Calculations on HgZn4S2Te3 in Cm, no. 8 with Stillinger-Weber (force field) yield a bulk modulus K of 74 GPa.
With MACE-MPA-0+D3(BJ) (machine-learned potential), we obtain for TaOBr2I in C2/m, no. 12 a bulk modulus K of 25 GPa.
Calculations on BaMnOsO6 in P312, no. 149 with SevenNet-0 (machine-learned potential) yield a bulk modulus K of 81 GPa.
Calculations on CoAuCu2In8 in I4/mmm with PET-OMat-S (machine-learned potential) yield a bulk modulus K of 59 GPa.